DFT results

According to r²SCAN, tetragonal Pt₉Al₂Sb (P4/mmm, no. 123) has a formation energy of -0.55 eV per atom. At the r²SCAN level, Mg2Co5GaB2 (P4/mbm) shows an interband ε2 (0.5 eV) of 57, an interband ε2 (0.75 eV) of 25, an interband ε2 (1 eV) of 24, an interband ε2 (1.25 eV) of 20, an interband ε2 (1.5 eV) of 22 and an interband ε2 (2 eV) of 16. At the r²SCAN level, Ti2AgAu (P4mm) shows a bulk modulus of 142 GPa. At the r2SCAN+SOC level, BaPb2SnBr8 (P2/m) shows a r2SCAN gap with the coupling of 2.05 eV. At the r²SCAN level, rhombohedral ordered Ba₀.₂₅Sr₀.₇₅Pd₂ (R3m, no. 160) shows a permittivity at 633 nm (ε1) of 4.6 and a permittivity at 633 nm (ε2) of 23. According to r2SCAN+U, trigonal BaAg₂MnV₂O₈ (P3̄, no. 147) has a quadrupole coupling size (V) of 0.234 MHz and a highest NQR line (V) of 0.050 MHz. According to r2SCAN+rVV10, KNa2NbBr8 (P-1) has a volume of 29.9 Å³ per atom. At the r²SCAN level, TiNbPd (P-3m1) shows a formation energy of -0.30 eV per atom. According to r2SCAN+rVV10, rhombohedral La₂TeI₂ (R3̄m, no. 166) has a bulk modulus of 22 GPa. According to r2SCAN+rVV10, monoclinic H₂PoCl₆ (C2/c, no. 15) has a calculated least direct gap of 3.62 eV and a calculated band gap with spin-orbit coupling of 2.48 eV. At the r²SCAN level, Sc2ZrRh4Zn (R-3m) (remark: metallic, and in good metals electrons carry most of the heat) shows a bulk over shear modulus of 2.69, a longitudinal sound speed of 5.38 km/s, a transverse sound speed of 2.68 km/s, a mean sound speed of 3.01 km/s, a Debye temperature of 356 K and a minimum lattice thermal conductivity of 0.94 W/(m K). According to r2SCAN+rVV10, triclinic C₇H₉N₂NaO₆ (P1̄, no. 2) has a mean Bader charge (Na) of 0.90 e, a mean Bader charge (C) of 0.34 e, a mean Bader charge (O) of -1.02 e, a mean Bader charge (N) of -0.46 e and a mean Bader charge (H) of 0.42 e.